Compound & System & Theory & Remark & Result \\
\hline
substitutional In at a site 1.8 Å below the Cu(100) surface & - & RPBE on rescaled rev-vdW-DF2 geometries & the same calculation in rev-vdW-DF2 missed its lab check on pure metals & energy change on replacing one copper atom with indium drawn from gaseous InH$_{3}$ less 3/2 H$_{2}$, the removed atom going to solid copper -1.23 eV; segregation energy relative to the equivalent site 5.4 Å below the surface (negative if this site is favored) 0.14 eV \\
Cl substituting for one Ti atom 2.8 Å beneath the Si/Ti-terminated (131) surface of C54 TiSi$_{2}$ & a < b < c setting, Cl relaxes off-site & BEEF-vdW on rescaled rev-vdW-DF2 geometries & the same calculation in rev-vdW-DF2 missed its lab check on pure metals; metastable, as a structure with a displaced host atom lies over 1 eV lower & substitutional formation energy E$_{f}$ (μ_Cl from gaseous HCl minus 1/2 H$_{2}$, μ_Ti from bulk solid Ti) 5.25 eV \\
In_Ru in the first atomic plane of stepped Ru(10-15) & - & rev-vdW-DF2 & this method missed its lab check on pure metals & energy change on replacing one ruthenium atom with indium drawn from gaseous InH$_{3}$ less 3/2 H$_{2}$, the removed atom going to solid ruthenium -3.93 eV; segregation energy relative to the equivalent site 3.9 Å below the surface (negative if this site is favored) -2.78 eV \\
substitutional Cu at a site 2.2 Å below the Ir(111) surface & - & r2SCAN+rVV10 on rescaled rev-vdW-DF2 geometries & the same calculation in rev-vdW-DF2 missed its lab check on pure metals & substitution energy of Cu for Ir relative to bulk Cu and bulk Ir 0.27 eV; segregation energy relative to the equivalent site 4.4 Å below the surface (negative if this site is favored) -0.35 eV \\